At the r²SCAN+rVV10 level, Cr2Ta2O11 (space group R-3m) shows a minimum chromium–oxygen bond distance d_min of 1.57 angstrom and a minimum tantalum–oxygen bond distance d_min of 1.90 angstrom.
At the HSE06 level, the Ba 3d5/2 photoelectron line of orthorhombic BaGeO3 shows a core-level-to-VBM binding energy difference of 773.02 eV.
At the r²SCAN+U and HSE06 level, double perovskite Sr2CoTeO6 shows a ν of the strongest IR band of 636 1/cm, an absolute infrared intensity of the most intense band of 873 km/mol, a sum of infrared (IR) band intensities of 6572 km/mol and an ωLO,max of 740 1/cm.
According to r²SCAN+rVV10, KLiTe (space group P4/nmm) (T = 300 K) has a frequency below which phonons contribute 50% of κL in 100 nm grains of 55 1/cm and a frequency below which phonons contribute 90% of κL in 100 nm grains of 94 1/cm.